Computed values

diamond cubic elemental silicon in #227, nitrogen on a lattice site, charge state +1; hybrid DFT (HSE06); d(N–Si) for the 4 closest Si atoms: 2.03 Å; k_stretch(N–Si) for the 4 nearest Si atoms: 1.9 eV/Å²
β-trisilicon tetranitride, N site at Wyckoff position 6h; DFT (PBEsol); d(N–Si) for the 3 closest Si atoms: 1.74 Å; k_stretch(N–Si) for the 3 nearest Si atoms: 15.4 eV/Å²
zinc-blende Ge₀.₅Si₀.₅ in #216, nitrogen replacing germanium, ordered structure, charge state -1, off-center N; DFT (r2SCAN) (remark: its structure depends on the supercell's size); nitrogen–silicon separation (3 closest Si atoms neighbouring N or its initial position): 1.83 Å; spring constant for stretching between nitrogen and each of the 3 closest silicon atoms adjacent to it or to its initial position: 9.1 eV/Å²; distance r(N–Si) to the 4th nearest Si (counting atoms neighbouring N or its site before relaxation): 3.11 Å; stretching constant k(N–Si) for the 4th nearest Si among atoms neighboring N or its starting site: 1.2 eV/Å²